First-principles data

We ran r2SCAN+rVV10 on Cu$_4$Li$_2$Na$_2$S$_5$ (space group R$\bar{3}$m) (anion: S) and found that its ΔE$_{hydrolysis}$ (to H$_2$S) is -0.08 eV per H₂O.
When Li5TiB4 (space group R-3m) is calculated with r2SCAN meta-GGA, the phonon-limited resistivity at 300 K along the most conductive direction (r2SCAN) is 8.64 μΩ cm, the ρ$_{max}$/ρ$_{min}$ over crystal directions in r2SCAN is 2.8, the Ziman resistivity ρ$_e$-ph at T = 77 K (r²SCAN) is 1.05 μΩ cm, the phonon-limited (1/ρ)(dρ/dT) at T = 300 K is 0.42 % per K, the r2SCAN Drude scattering time τ at 300 K is 20.5 fs and the unscreened plasma frequency ω$_p$ from the r²SCAN functional is 4.65 eV.
When MoNaF$_6$ (space group C2/m) is calculated with r2SCAN+U, the calculated minimum direct energy gap is 1.70 eV.
When GaBa$_2$Si$_3$ (space group P3m1) is calculated with r2SCAN meta-GGA, the ρ is 4.56 g/cm^3, the energy relative to the most stable decomposition products is 17 meV per atom, the cohesive energy per atom is 3.97 eV/atom and the N(E$_F$) is 0.30 per eV per atom.